Calculated properties

Compound; Symmetry; Theory; Result
Sr3(Se2O5)(SeO3)Cl2; #62; r²SCAN + SOC; "valence-band spin splitting 0.00 meV; valence-band spin-splitting coefficient α 0.00 eV Å; energy separation of the spin-split conduction bands 0.00 meV; conduction-band spin-splitting constant α 0.00 eV Å"
BaPtS2 (barium platinum sulfide); #63; r²SCAN + SOC; "valence-band spin splitting 0.00 meV; valence-band spin-splitting coefficient α 0.00 eV Å; energy separation of the spin-split conduction bands 0.00 meV; conduction-band spin-splitting constant α 0.00 eV Å"
C10H10FN2O2V; #15; r²SCAN + SOC; "valence-band spin splitting 0.00 meV; valence-band spin-splitting coefficient α 0.00 eV Å; energy separation of the spin-split conduction bands 0.00 meV; conduction-band spin-splitting constant α 0.00 eV Å"
Na2SrP2S6·8H2O; C2/c; r²SCAN + SOC; "valence-band spin splitting 0.00 meV; valence-band spin-splitting coefficient α 0.00 eV Å; energy separation of the spin-split conduction bands 0.00 meV; conduction-band spin-splitting constant α 0.00 eV Å"
KTlCdSe2 (potassium thallium cadmium selenide); #12; r²SCAN + SOC; "valence-band spin splitting 0.00 meV; valence-band spin-splitting coefficient α 0.00 eV Å; energy separation of the spin-split conduction bands 0.00 meV; conduction-band spin-splitting constant α 0.00 eV Å"
Cs3K2CeF9 (cesium potassium cerium fluoride); #164; r²SCAN + SOC; "valence-band spin splitting 0.00 meV; valence-band spin-splitting coefficient α 0.00 eV Å; energy separation of the spin-split conduction bands 0.00 meV; conduction-band spin-splitting constant α 0.00 eV Å"
SrCaMgSbP; #36; r²SCAN + SOC; "valence-band spin splitting 27 meV; valence-band spin-splitting coefficient α 0.68 eV Å; energy separation of the spin-split conduction bands 0.00 meV"
Ca2YNbO6 (calcium yttrium niobium oxide); #12; r²SCAN + SOC; "valence-band spin splitting 0.00 meV; valence-band spin-splitting coefficient α 0.00 eV Å; energy separation of the spin-split conduction bands 0.00 meV; conduction-band spin-splitting constant α 0.00 eV Å"